First-principles data

MACE-MPA-0 (machine-learned potential) predicts that monoclinic Mg2CdZnO4 (space group Cm) has a Voigt–Reuss–Hill shear modulus of 68.35 GPa, an E_VRH of 177.4 GPa, an ω_max(Γ) of the simulation cell of 574.7 cm^-1 and an E − E(P4/mmm ordering) of -31.86 meV/atom.